monoclinic Zr4HfTaMo2C8 (C2/m) (+2% biaxial strain in the (001) plane) was studied in r²SCAN, where its electronic DOS in a window of about ±0.4 eV centered on the Fermi energy equals 0.344 states/eV per atom, its strain energy equals 16.17 meV atom⁻¹ and its mean in-plane stress (negative in compression) equals 10.63 GPa. orthorhombic Sc2S2Te (Immm) (-1.5% biaxial strain in the (001) plane) was studied in HSE06, where its longest Te bond length in the first coordination shell equals 2.891 angstrom and its out-of-plane strain normal to (001) equals 1.232 %. Within r²SCAN, CsKH2Cl4 (I422) (remark: doubtful) is found to have a directionally averaged hole effective mass (harmonic mean) of 1.460 m_e. monoclinic Ca2V3O8 (C2/m) (-1.5% biaxial strain in the (001) plane) was studied in r²SCAN, where its net magnetic moment μ equals 0.23 Bohr magnetons per atom. Within HSE06, monoclinic NbMo2Mn6Si3 (C2/m) is found to have a calculated energy gap of 0.00 eV. Within MS0, monoclinic Sr2Ca4SeTe5 (C2/m) is found to have a calculated direct band gap of 2.755 eV. Within optB88-vdW, trigonal TiSnPt3Se10 (P3m1) (remark: doubtful: it includes the strain energy of another functional's geometry) is found to have a ΔEf of -0.50 eV atom⁻¹. Within LDA, trigonal Ba3As2S8 (P-3m1) (-0.75% biaxial strain in the (0001) plane) is found to have a directionally averaged hole effective mass (harmonic mean) of 0.696 m_e.